Calculated properties

We ran DFT-r2SCAN on the potassium manganese hydride K₃MnH₅ (I4/mcm) and found that its density is 1.79 g/cm³, its energy above competing phases is -9 meV/atom and its cohesive energy is 2.18 eV/atom.

When the hafnium sulfide Hf₂S (P6₃/mmc) (no spin) is calculated with HSE06+D3, the volume is 19 Å³/atom.

We ran DFT-r2SCAN on CsMoF4 (P-62m) and found that its volume is 19 Å³/atom.

We ran DFT-r2SCAN on the lanthanum cobalt arsenide LaCo₅As₃ (Cmcm) and found that its density is 8.20 g/cm³, its energy above competing phases is 79 meV/atom, its cohesive energy is 4.44 eV/atom and its states at Fermi level is 0.31 per eV per atom.

We ran DFT-r2SCAN on the cesium rubidium silicide Cs₃RbSi₄ (Cc) and found that its theoretical band gap is 1.8 eV.

When the cesium gold chloride CsAuCl₂ (R3̄m) is calculated with DFT-PBE, the magnetic moment is 0.0 μB/atom.

We ran DFT-r2SCAN on ScTaAl4 (F-43m) and found that its bulk modulus is 127 GPa.

When the barium nickel osmium oxide Ba₃Ni₂OsO₉ (R3m) is calculated with r²SCAN+U, the magnetic moment is 0.3 μB/atom.